## NiInSn (No. 46)
r2SCAN+rVV10 results
density of states within about 0.4 eV of the Fermi energy: 0.406 states/eV per atom

## Ga2Al3As4Bi (No. 160)
PBEsol results
Voigt–Reuss–Hill shear modulus: 32.88 GPa
VRH Young's modulus: 83.84 GPa
second-order elastic constant C11: 111.1 GPa
second-order elastic constant C12: 41.98 GPa
second-order elastic constant C13: 32.17 GPa
second-order elastic constant C33: 124.0 GPa